Q: What does rev-vdW-DF2 give for the reaction BH2OC(CH3)(CHC(CH3)(O))* → acac* + BH2* on Rh(100) (acac: acetylacetonate) (remark: further bonds break past the saddle)?
A: The B-O separation at the saddle point for the dissociating bond is 1.98 Å, the rigid-slab imaginary frequency at the first-order saddle point, given as a positive number is 345 cm⁻¹, the net adsorbate charge at the transition state from Bader analysis is -0.56 e and the zero-point vibrational energy correction to the forward reaction barrier is -0.05 eV.